Calculated properties

HISS gives a regular Si-Si bond with added S near the SiO2/Si(001) interface (model 2) (at a depth of 1.9 Å in the Si from interface 1) (remark: one site in one model; a metastable level in HSE06; the same calculation in HSE06 missed its lab check) a defect level (+2/+1) above EV of silicon of 0.02 eV.
r²SCAN predicts that antipolar Pbca HfO2 co-doped with 6.25% Al and 3.12% Ce on the cation sublattice and charge-compensated by 1.56% vacancies on the O sublattice (fully relaxed, single Hf29Al2CeO63 SQS) (remark: not checked against measurements) has a ΔE vs. Pca2_1 of -5.4 meV per formula unit.
RPBE-D3(0) on r2SCAN+rVV10 geometries predicts that one Ar atom on free-standing graphene with a six-atom hole (one ring) (in the physisorbed state) has a size of the largest atomic moment that opposes the main one (in its PAW sphere) of 0.52 μB and a size of the largest atomic moment (in its PAW sphere) of 0.52 μB.
LC-ωPBE-D3(BJ)/SMD//B3LYP-D4 gives Si–O bond scission in Si(CH3)(OH)2–OSi(OH)3 (low-k SiCOH cluster model) by HF together with H3O⁺ in water (extra explicit H2O: 3, etchant: 1 mol/L, preassociated, mechanism: associative) (remark: this method missed its lab check; the change with temperature is unreliable) a common logarithm of the transition-state theory (TST) rate per bond per second with 1 molar pre-associated etchant at 80 °C of 2.2.
transition-state theory on optB88-vdW//r2SCAN+rVV10 gives the reaction N-H* + SiMe3(OMe) → N-SiMe3* + MeOH (SiMe3(OMe) = methoxytrimethylsilane) on amorphous Si3N4 with 4.3 NH2 and 4.3 NH per nm² (1.16 nm² cell, gas at 10 Pa) (remark: r2SCAN+rVV10 missed its lab check on sticking probabilities; a higher saddle may lie on the way; its edge-sharing tetrahedra may be unusually reactive; one patch of a glass that a learned potential made; the slab has a lower form) a log10 of the net rate per site in s⁻¹ at 150 °C, ignoring competing reactions of -9.6, a log10 of the net rate per site in s⁻¹ at 250 °C, ignoring competing reactions of -8.3, a log10 of the net rate per site in s⁻¹ at 350 °C, ignoring competing reactions of -7.4 and a log10 of the net rate per site in s⁻¹ at 450 °C, ignoring competing reactions of -6.8.
CCSD(T)//ωB97X-D3(BJ) predicts that gaseous BF(NH3) (name: amminefluoroboron) (remark: not checked against measurements) has a vertical IP of 9.82 eV and an adiabatic IE of 7.25 eV.
rev-vdW-DF2 gives solid W(C5H4tBu)2H2 (molecular crystal, space group P-1, 2 formula units per primitive cell, hypothetical packing copied from the Mo analogue) a density of 1.801 g/cc.
DD-r2SCAN gives a vacancy–hydrogen defect pair (V_O–H_i) in beta-Ga2O3 [C2/m] (O site in a shell of 3 Ga, mean radius 1.91 Å, charge states +2 and +1 with net moments of 1 μB and 0 μB respectively, the +2 state being metastable) (remark: one charge is never the lowest (negative U); the pair isn't bound at some charges; such barriers missed their lab check, and real ones can be far lower) a classical electron trapping barrier from configuration-coordinate potential energy curves, defect charge +2 before capture of 1.49 eV.
r2SCAN+rVV10//rev-vdW-DF2 predicts that the ring opening of cyclic C6* to a C6* chain on the Ru(0001) surface (chain-C6: a chain of bare carbon atoms, ring-C6: a ring of bare carbon atoms) (remark: not checked against measurements) has a reaction energy E_rxn, non-interacting separate adsorbates of -0.69 eV.
rev-vdW-DF2 predicts that CH2CCH adsorbed on the Ir(111) surface (remark: this method missed its lab check) has a formation energy (reference species: CH4(g), H2(g)) of 2.39 eV.
ωB97M-V//ωB97X-D3(BJ) predicts that the reaction PbOF(g) → PbO(g) + F(g) (remark: not checked against measurements; unsure, as CCSD(T) disagrees) has a BDE at 0 K of 2.95 eV.
HSE06 gives Sr-doped m-HfO2 (P21/c, 6.25% cation substitution, 3.12% of O sites vacant for charge compensation, dopants filling successive cation planes normal to the polar-phase c axis) (no external stress, supercell composition Hf30Sr2O62) a one third of the trace of the static dielectric tensor at fixed strain of 16.8, a smallest principal component of the clamped static dielectric tensor of 14.8, an ε2^S (static, ε1^S ≤ ε2^S ≤ ε3^S, principal values) of 17.1 and a largest principal static relative permittivity ε^S of 18.5.
RPBE on rescaled rev-vdW-DF2 geometries predicts that Ni substituting for one Co atom at a depth of 4.3 Å in Co/Si-terminated CoSi(100) (remark: the same calculation in rev-vdW-DF2 missed its lab check on pure metals; the clean slab may be magnetic) has a substitution energy (Ni taken from ferromagnetic solid Ni, Co returned to ferromagnetic solid Co) of 0.06 eV.
r²SCAN predicts that the P63mc phase of GaN incorporating 2.7×10²¹ Zn atoms per cm³ in place of 6.25% of its Ga atoms (periodic dopants in charge state q = 0, undoped lattice parameters from r2SCAN) (remark: the same calculation in HSE06 missed its lab check) has a change in m_opt with SOC relative to without SOC (undoped host, RBA, matched hole density) of 0.0 %.
r2SCAN+rVV10 with PBEsol's Born charges and ε∞ gives perovskite SrTiO3 with 1 Bi for Sr and 1 Na for Sr in 4 formula units (lowest arrangement found, stress-free, space group Pm, pseudocubic axes a ≤ b ≤ c, single domain at 0 K and fixed strain) (remark: this method missed its lab check; the cell is polar, so this may be a frozen ferroelectric's response; omits the quantum motion that keeps real SrTiO3 non-polar) an average static dielectric constant of 56.5, an a-axis static dielectric constant of 65.2, a zero-frequency dielectric constant for E ∥ b of 74.3 and a zero-frequency relative permittivity for E ∥ c of 30.1.
PBE0-D3(BJ)//ωB97X-D3(BJ) gives the gas-phase dissociation SiHMeCl2 → SiMeCl2 + H (remark: not checked against measurements) a BDE at 0 K of 3.71 eV.
r2SCAN-D4//ωB97X-D3(BJ) predicts that the removal of CO from gaseous Ir(CO)2 to leave Ir(CO) (remark: not checked against measurements) has a BDE at 0 K of 2.26 eV.
transition-state theory on HSE06-D3(BJ)//r2SCAN+rVV10 with a ωB97M-V cluster correction gives the reaction SiHCl3(g) → SiHCl2* + Cl* (dissociative adsorption; SiHCl2 goes to the Si atom and Cl to the Ga atom) at the two atoms of one dimer (bare Si and bare Ga) on otherwise H-covered Si(001)-2×1 (2.36 nm² cell) (remark: r2SCAN+rVV10 missed its lab check on barriers) a log10(rate/s⁻¹) per free site from the gas at 1 Torr, 400 °C of -0.2, a log10(rate/s⁻¹) per free site from the gas at 1 Torr, 600 °C of 0.2, a log10(rate/s⁻¹) per free site from the gas at 1 Torr, 800 °C of 0.5, a log10(rate/s⁻¹) per free site from the gas at 1 Torr, 1000 °C of 0.7, a common logarithm of the rate constant in s⁻¹ for the adsorbed reactant to cross the barrier at 400 °C of 7.4 and a common logarithm of the rate constant in s⁻¹ for the adsorbed reactant to cross the barrier at 600 °C of 8.4.
LAK on r2SCAN geometries predicts that an O atom (bonded to 2 In and 1 Ga; 2.61 Å from the defect) at interstitial H (charge -1; as H on metal; nearest metals Zn at 1.6 Å, In at 2.1 Å, Zn at 2.8 Å, In at 3.0 Å and Ga at 3.3 Å) in a-InGaZnO4 (remark: such values missed their lab check; a learned potential made the glass; usually not the lowest form at this charge) has a ¹⁷O QCC (C_Q) of 4.50 MHz.
RPBE//rev-vdW-DF2 gives Hf2Zn [I4/mmm] (remark: not checked against measurements) a ΔEf of -0.17 eV per atom.
DD-RSH-CAM + a hydrogenic model with r2SCAN's band mass predicts that lithium at an interstitial site in rutile SnO2 (remark: a lower state may be missing; the host's gap may be too wide; this method missed its lab check) has a transition level ε(+/0) measured from the VBM of 4.12 eV and a transition level ε(+/0) measured down from the CBM of 0.03 eV.
ωB97M-V//ωB97X-D3(BJ) gives the gas-phase dissociation Te(NMe2)2 → Te(NMe2) + NMe2 (remark: not checked against measurements) a BDE at 0 K of 1.73 eV.
r2SCAN on HSE06 geometries predicts that a vacancy of O next to a vacancy of Zr in monoclinic ZrO2 [P21/c] (charge -3, spin 1/2, on the O site with 3 Zr at a mean 2.09 Å, about C1 symmetry, nucleus: O with 4 Zr at 2.12 to 2.28 Å, 4.93 Å from the atom with the most spin) has a spin-up minus spin-down electron count in the atom's Voronoi cell of 0.010 electrons.
ωB97M-V//r2SCAN+rVV10 predicts that the reaction O-SiH2(NEt2)* + H2O → O-SiH2(OH)* + HNEt2 (co-reactant's ligand exchange; following O-H* + SiH2(NEt2)2 → O-SiH2(NEt2)* + HNEt2; the grafted Si is bonded to one O of the surface) on amorphous SiO2 with 4.1 OH per nm² (1.45 nm² cell) (remark: not checked against measurements; one patch of a glass that a learned potential made) has an adsorption energy before reaction (negative if bound) of -0.37 eV and a reaction energy from separated reactants to separated products of -0.25 eV.
r2SCAN+rVV10 gives a pseudomorphic Ru film on Ti(0001) (overlayer coverage Θ = 1 monolayer) (remark: the slab's magnetism may be an artefact; includes a change of the substrate itself) a work function of 4.48 eV, a minimum first-layer–substrate Ti distance of 2.30 Å, an absolute value of the Hirshfeld-projected spin moment per atom, top layer of 0.00 μB and a d-band center of the top layer relative to the Fermi level of -1.25 eV.
ωB97X-D3(BJ) predicts that gaseous VO(OMe)⁻ (quartet, anion of: methoxooxovanadium) has a net atomic charge of vanadium in the Hirshfeld scheme of -0.04 e, a Hirshfeld atomic charge of the terminal O on the V centre of -0.57 e, a Hirshfeld charge on the methoxy ligand of -0.40 e, a Hirshfeld spin population ρ_spin(V) of 3.03, a Hirshfeld spin population on the terminal O atom bonded to the central V of -0.08 and a methoxido ligand spin population from Hirshfeld analysis of 0.05.
r2SCAN-D4//PBE0-D3(BJ) predicts that the gas-phase reaction SeHPh → Se + C6H6 (remark: not checked against measurements) has a reaction enthalpy change, ΔH_rxn (298 K) of 165.6 kJ mol⁻¹.
ωB97M-V/SMD//B3LYP-D4 predicts that the second intermediate in the aqueous cleavage of the Hf-O bond of HfF3-OSi(OH)3 (a cluster model of a silicate of Hf) by HF2⁻ (3 further explicit waters, etchant at 1 mol/L, a path on which the metal first binds the new group; at this point: with the bond whole and a new group other than water on the metal) has a Wiberg bond index of the Hf–O bond to the leaving group of 0.36, an IAO charge on the central Hf atom of 1.90 e and an IAO charge on the leaving O of -0.87 e.
r2SCAN+rVV10 predicts that the reaction HfCp(NMe2)3 → C11H22HfN3* + H* (by C-H scission; HfCp(NMe2)3 = (cyclopentadienyl)tris(dimethylamido)hafnium) at a full inhibitor layer of methanethiol (bound by MeSH → CH3S* + ½ H2; 6.1 per nm²), less one molecule per cell, on clean (111) surface of copper (surface cell area 1.48 nm²) (remark: not checked against measurements; an unconfirmed saddle; the inhibitors move aside, over an unknown barrier) has an apparent barrier (transition state vs. separated reactants) of 0.04 eV, a barrier height measured from the adsorbed state of 0.92 eV and an ETS(inhibited) − ETS(uninhibited), each at its best site of 0.68 eV.
r2SCAN ΔSCF on r2SCAN+rVV10 geometries predicts that a Cl atom (in Cl3Si; bonded to Si, and to Al of the surface) of reacted SiCl4 (split into Cl3Si (on Al and O) and Cl (on Al)) on Al2O3(0001) (α phase, clean surface) (at a coverage of 0.73/nm²) (remark: its lab check passed, but had no case like this; other products may be lower) has a binding energy Eb of the chlorine 2p3/2 level with respect to the vacuum level of the surface without adsorbates (calibrated to one measured line) of 205.86 eV.
r2SCAN on r2SCAN+rVV10 geometries gives a C atom (bonded to 2 C and O, and to Ta of the surface) of intact adsorbed hexafluoroacetylacetone (enol) on bare cubic TaN(100), distorted (coverage 0.65 per nm²) (remark: the thin slab distorts; the surface is metastable, as it has a lower form) a ground-state QTAIM charge of C of 0.20 e, a q_Bader(C) with the core hole (hole charge included) of -0.61 e and a gain in QTAIM electron population of the adsorbate due to the core hole (exaggerates the charge transfer) of 0.63.
optB88-vdW//rev-vdW-DF2 gives SiCl3F/Mo3Si(110) (Si-terminated) (remark: the same calculation in rev-vdW-DF2 missed its lab check) a ΔE_ads (negative for stable adsorption) of -0.52 eV and an E_f (vs. HF(g), SiH4(g), HCl(g), H2(g)) of -4.28 eV.